Calculated properties

Formula & Space group & Theory & Remark & Mixing energy relative to InBiO$_{2}$ and InSbO$_{2}$ in the R-3m structure [meV/atom] \\
\hline
In4Bi3SbO8 & R-3m & DFT-LDA & doubtful: it includes the strain energy of another functional's geometry & -1.574 \\